Computed values

compound	system	theory	remark	lower limit of log10 of the uptake-rate ratio Cu(111)/SiO₂ at 150 °C	lower limit of log10 of the uptake-rate ratio Cu(111)/SiO₂ at 250 °C	lower limit of log10 of the uptake-rate ratio Cu(111)/SiO₂ at 350 °C	orders of magnitude by which uptake on Cu(111) is faster than on SiO₂ at 150 °C, upper limit	orders of magnitude by which uptake on Cu(111) is faster than on SiO₂ at 250 °C, upper limit	orders of magnitude by which uptake on Cu(111) is faster than on SiO₂ at 350 °C, upper limit
bare Cu(111) vs. a-SiO₂ (4.1 OH/nm²)	initial uptake of trichloro(cyclopentadienyl)hafnium after the inhibitor aniline (100 Pa; a layer with a one-molecule gap in each cell wherever it stays), precursor partial pressure 10 Pa	transition-state theory on rev-vdW-DF2//r2SCAN+rVV10 (no better than guessing on published processes)	this method missed its lab check on sticking probabilities; first steps on ideal surfaces, not a film's selectivity; one patch of a glass that a learned potential made; the limits are for a further step that takes 1 s or no time; the slab has a lower form; this approach missed its lab check on selectivity; uptake on Cu(111) may be too low; uptake on SiO2 may be too low	-7.4	-8.1	-8.6	2.1	2.4	2.3